## HfSiO4 (I41/amd), substitutional Ba impurity at the Si site (Ba_Si)
DFT-r2SCAN results
Bader charge of the Ba atom (defect charge +3): 1.58 e
Bader charge of the Ba atom (defect charge +2): 1.58 e
Bader charge of the Ba atom (defect charge +1): 1.56 e
Bader charge of the Ba atom (defect charge 0): 1.52 e
Bader charge of the Ba atom (defect charge -2): 1.49 e